We ran DFT (r2SCAN) on monoclinic Sn1 Sr2 Zn2 (C2/m) and found that its nearest neighbours (Zn–Zn) is 2.58 Å, its nearest neighbours (Zn–Sn) is 2.79 Å and its nearest neighbours (Sr–Zn) is 3.23 Å.